Calculated properties

When trigonal VFeSb (P-3m1) is calculated with r2SCAN, the average V Bader charge is 0.88 e, the average Fe Bader charge is -0.11 e and the average Sb Bader charge is -0.76 e. We ran r2SCAN+rVV10 on NaPu5Br12 (C2/m) and found that its average Na Bader charge is 0.88 e, its average Pu Bader charge is 1.59 e and its average Br Bader charge is -0.74 e. We ran r2SCAN on trigonal Sr6NiCu (P-31c) and found that its average Sr Bader charge is 0.87 e, its average Ni Bader charge is -2.82 e and its average Cu Bader charge is -2.38 e. We ran r2SCAN+rVV10 on Y10Os2Br15 (P-1) and found that its average Y Bader charge is 1.75 e, its average Os Bader charge is -2.97 e and its average Br Bader charge is -0.77 e. We ran r2SCAN+U+rVV10 on monoclinic MoS2Cl3 (P21/c) and found that its average Mo Bader charge is 1.77 e, its average S Bader charge is -0.10 e and its average Cl Bader charge is -0.52 e. When tetragonal Mn2CoPt9 (P4/mmm) is calculated with r2SCAN, the average Mn Bader charge is 1.13 e, the average Co Bader charge is 0.80 e and the average Pt Bader charge is -0.34 e. We ran r2SCAN+rVV10 on Rb3Sr2NpTe6 (C2/m) and found that its average Rb Bader charge is 0.78 e, its average Sr Bader charge is 1.47 e, its average Np Bader charge is 1.70 e and its average Te Bader charge is -1.17 e. When tetragonal Ca3La (P4/nmm) is calculated with r2SCAN, the average Ca Bader charge is 0.18 e and the average La Bader charge is -0.51 e. When monoclinic Sr3IrAg (C2/m) is calculated with r2SCAN, the average Sr Bader charge is 1.09 e, the average Ir Bader charge is -1.63 e and the average Ag Bader charge is -1.65 e. When orthorhombic Sc3S (Cmcm) is calculated with r2SCAN, the average Sc Bader charge is 0.60 e. When orthorhombic Mg13In3 (Amm2) is calculated with r2SCAN, the average Mg Bader charge is 0.51 e. We ran r2SCAN+rVV10 on monoclinic K2CaNpSe4 (P2/m) and found that its average K Bader charge is 0.80 e, its average Ca Bader charge is 1.50 e, its average Np Bader charge is 1.93 e and its average Se Bader charge is -1.26 e.